According to rev-vdW-DF2//r2SCAN+rVV10, a neutral Sc atom on Al's site in clean (2×2)-reconstructed AlN(0001) with aluminum adatoms (1.00 nm² cell) (remark: r2SCAN+rVV10 missed its lab check; includes a rearrangement of the surface) has a segregation energy from the fifth atomic layer to an adatom's place (negative if favourable) of 0.58 eV.